clean W(110) surface, reaction HfCl4 → HfCl3* + Cl* at a full inhibitor layer of methanesulfonic acid (bound by MeSO3H → CH3SO3* + ½ H2; 6.1 per nm²), 1.48 nm² supercell, gas pressure 10 Pa by transition-state theory on r2SCAN+rVV10 (remark: not checked against measurements; an inhibitor lifts off the surface, over an unknown barrier; from a constrained structure, not a true saddle; includes a rearrangement of the surface; the inhibitors move aside, over an unknown barrier; with estimated vibrations) → Arrhenius activation energy at 250 °C, relative to the adsorbed state 0.65 eV, log10 of the pre-exponential factor for the reaction from the adsorbed state in s⁻¹ at 250 °C 13.1, log10[k(250 °C)/s⁻¹] for the adsorbed precursor state reacting 6.9, log10 of the forward turnover frequency in s⁻¹ at 250 °C, neglecting the reverse reaction 2.6
polar Pca2₁ HfO2 with cation-site fractions of 12.5% Lu and 12.5% Ta, 0 GPa, Hf24Lu4Ta4O64 quasirandom supercell, single configuration by r2SCAN+rVV10 → ECN(Lu) 6.7, average length of bonds to Lu 2.222 Å, ECN(Hf) 6.7, average length of bonds to Hf 2.131 Å, ECN(Ta) 6.5, average length of bonds to Ta 2.041 Å
H_i defect in amorphous In-Ga-Zn oxide, cation ratio In:Ga:Zn = 1:2:1, O-In2Ga1 sites, averaged by r²SCAN (remark: a learned potential made the glass; not checked against measurements) → E − ⟨E⟩ over O sites at q = +1 -0.08 eV
O_i at the Σ3 (111)[1-10] STGB in CsCl-type RuAl, 0.62 nm² per solute atom by GGA-PBEsol (remark: not checked against measurements; the fracture surfaces are metastable) → solute-induced change in the work of separation per solute atom in the Rice-Wang model, solute staying where cleavage leaves it (negative = embrittling) -1.43 eV